Task: estimate the v2-sregTM result for a (101̄1)-oriented surface of hexagonal HfB₂ (19.2 Å slab).
Answer: density of states within about 0.2 eV of the Fermi level 0.156 states/eV per atom

Task: estimate the DFT-r2SCAN result for a (112̄0)-oriented surface of Co₃Cu₂Al₂ (R3m, #160) (5.2 Å slab).
Answer: density of states within about 0.2 eV of the Fermi level 0.536 states/eV per atom, spin polarisation near the Fermi level -29.99 % and largest spin moment on one atom 2.091 μB